Calculated properties

Hf2Zr2SO5 [#1]
functional: DFT (r2SCAN)
remark: doubtful: the cell and its end members may not have kept one structure
energy of mixing from HfZrS3 and HfZrO3 in the C2/m structure: 16.35 meV/atom

CaIrP [#198], (001) face, 9.2 Å slab
functional: hybrid DFT (HSE06)
density of states within about 0.2 eV of the Fermi level: 0.446 states/eV per atom

Ti3Mo3Al2 [#155], neutral Ti on the Al site, 32-site supercell, all Δμ = 0 relative to the elemental phases
functional: DFT (r2SCAN)
defect formation energy: 0.88 eV

WO2F2 [Cc]
functional: r²SCAN+rVV10
lattice constant a: 9.126 Å
lattice constant b: 3.880 Å
lattice constant c: 7.656 Å
density: 6.850 g/cm³
mean distance to the nearest neighbour: 1.808 Å
β of the conventional cell: 114.8 °

Sn7SiGe8 [#1]
functional: CAM-B3LYP
calculated widest gap near the Fermi level: 1.550 eV
calculated gap between filled and empty levels: 1.550 eV

elpasolite Cs2NaYbCl6, Ca replacing Na, 1/4 substitution
functional: MACE-MPA-0 (machine-learned potential)
substitution energy: -4.95 eV

Na3Ba3PBi2 [P31m], neutral P interstitial, 27-atom cell
functional: DD-PBE0
remark: doubtful
calculated widest gap near the Fermi level: 0.529 eV
calculated gap between filled and empty levels: 0.529 eV

CoTeBr [#59], freestanding sheet, 1-layer slab
functional: DFT (r2SCAN)
remark: doubtful: it includes the strain energy of another functional's geometry
energy of formation: -0.34 eV/atom

orthorhombic barium titanate, S replacing O (next to 2 Ti), 1/24 substitution
functional: hybrid DFT (HSE06)
mean distance from the doped site to its 2 nearest neighbours: 2.333 Å
change in volume per atom: 4.326 %

Hf3Se2Te4 [#156], neutral Te on the Se site (site 2 of 2), 36-atom simulation cell
functional: rev-vdW-DF2
remark: doubtful
density of states within about 0.4 eV of the Fermi level: 0.239 states/eV per atom

Na3CrO4 [I-42m], (100) surface, 7.5 Å film
functional: DFT (r2SCAN)
ionization energy: 3.52 eV

Gd2Ge2O7 [C2/m]
functional: rigid-ion Morse (force field)
remark: without LO-TO splitting
top optical phonon: 994 cm-1